Calculated properties

Ir(MeCp)(cod) adsorbed on Ir(111) precovered with 7.4 O per nm², 1.61 nm² cell, cod: 1,5-cyclooctadiene / rev-vdW-DF2 (remark: includes a transfer of charge that depends on the cell, and is probably overstated) / longest Ir-C bond length in the adsorbate: 2.32 Å / r_max(C–C), adsorbate-internal bonds: 1.54 Å